First-principles data

PET-OMat-S (machine-learned potential) predicts that a (110) slab of Co2ZrMg (No. 225) (thickness t = 8.6 Å) has an E_surf of 1.73 J m⁻².